Simulation summary

| compound | space group | method | DOS near EF (about ±0.4 eV) [states/eV per atom] |
|---|---|---|---|
| Ni3CuAl2 | P4/mmm | WC | 0.485 |
| Mg2Pd9Au | P4/mmm | HISS | 0.589 |